First-principles data

crystal & symmetry & case & measured & functional & remark & result \\
\hline
ZnCd3S3Se & P1 & P1 order with 46% unlike pairs & - & SevenNet-0+D3(BJ) (machine-learned potential) & - & volume 24.5 Å³ per atom \\
In$_{4}$O$_{4}$SSe & Pmmm & +2% biaxial (001) strain at constant perpendicular cell length & - & DFT (PBEsol) & - & energy relative to the unstrained cell 9.700 meV/atom; mean in-plane stress, positive in tension 4.513 GPa \\
Sn$_{3}$MoS$_{8}$ & R$\bar{3}$m & - & - & WC & not the ground state & density of states within about 0.4 eV of the Fermi level 0.433 states/eV per atom; spin polarisation near the Fermi level 24.21 %; largest spin moment on one atom 0.981 μB \\
TiMoS2Se2 & P3m1 & on the lattice of WMoS2Se2 & - & optB88-vdW & - & density of states within about 0.4 eV of the Fermi level 0.298 states/eV per atom \\
NiPdSi$_{2}$ & P2$_{1}$ & +1% (010) biaxial strain & - & DFT (PBE) & - & density of states within about 0.2 eV of the Fermi level 0.340 states/eV per atom; energy relative to the unstrained cell 0.722 meV/atom; mean in-plane stress, positive in tension 0.762 GPa \\
AlInCu$_{2}$O$_{4}$ & C2/m & under uniaxial strain of -0.5% in the [100] direction & - & r2SCAN+D3(BJ) & - & computed band gap 1.35 eV \\
AlCuRu$_{2}$ & Pmn2$_{1}$ & - & - & DFT (PBEsol) & - & longest distance from Cu to its first shell of neighbours 2.691 Å \\
InTi$_{3}$N$_{4}$ & Pm$\bar{3}$m & - & - & DFT (PBEsol) & - & volume 10.2 Å³ per atom \\
WC-type tantalum carbide & P$\bar{6}$m2 & - & - & BLYP & - & lowest optical phonon at the zone centre (negative if imaginary) 436.5 cm⁻¹ \\
trigonal magnesium antimonide & - & -3% (10$\bar{1}$0) biaxial strain & unstrained Mg3Sb2 (α, P-3m1): band gap 0.82 eV (298 K) & DFT-LDA & - & computed band gap 0.00 eV \\
Janus SnSSe & - & -0.75% (0001) biaxial strain & - & LDA (VWN) & doubtful & hole mass (harmonic mean over directions) 0.567 m_e \\
TaVO$_{4}$ & I$\bar{4}$m2 & opposite spins on successive (101) layers & - & DFT (PBEsol) & doubtful & density of states within about 0.4 eV of the Fermi level 0.488 states/eV per atom \\
Zn$_{4}$PbMgS$_{6}$ & R3m & - & - & DFT (PBEsol) & - & formation energy -0.76 eV per atom \\
GeSi$_{4}$C$_{4}$Sn & P3m1 & +1.6% biaxial (11$\bar{2}$0) strain at constant perpendicular cell length & - & SevenNet-0 (machine-learned potential) & - & energy relative to the unstrained cell 7.233 meV/atom; mean in-plane stress, positive in tension 5.219 GPa \\
nickel digermanide (NiGe$_{2}$) & Cmce & -1% (001) biaxial strain & - & vdW-DF-cx & doubtful & energy relative to the unstrained cell 2.713 meV/atom \\
SnGeSeTe & Pmn2$_{1}$ & +3% (010) biaxial strain & - & GLLB-SC & - & mean electron effective mass 0.33 electron masses \\
Mg$_{2}$SO & P4/mmm & -1% (001) biaxial strain & - & DFT (PBE) & - & volume 13.9 Å³ per atom \\
Na$_{5}$FBr$_{4}$ & I4/mmm & same cell size and shape as Ag$_{5}$FBr$_{4}$ & - & DFT (PBE) & - & computed smallest direct gap 3.576 eV \\
ScAl3N4 & Pm-3m & - & - & DFT (PBEsol) & - & volume 9.2 Å³ per atom \\
RbCsTeI$_{6}$ & F$\bar{4}$3m & under uniaxial strain of +3% in the [001] direction & - & DFT (PBEsol) & - & volume 43.5 Å³ per atom \\
PbGe$_{2}$SiO$_{8}$ & P2 & - & - & DFT (PBEsol) & - & computed band gap 0.68 eV \\
GeWO5 & I4mm & at 4.5 GPa & - & revPBE & - & computed band gap 2.01 eV \\
In2B4N5As & P3m1 & - & - & DFT-LDA & doubtful: the k-mesh, or the interpolation on it, may be too coarse & density of states within about 0.4 eV of the Fermi level 0.199 states/eV per atom \\
tungsten ditelluride (WTe$_{2}$) & - & freestanding sheet & - & DFT (PBEsol) & - & work function 4.43 eV \\